First-principles data

1. Cs₂GeSe₃ in No. 12: r2SCAN+rVV10 crystal density 4.30 g/cm^3, energy above the convex hull of competing phases -33 meV atom⁻¹, E_coh 3.35 eV/atom; vs expt.: Cs2GeSe3 (monoclinic): density 4.248 g/cm³ (calculated from X-ray cell)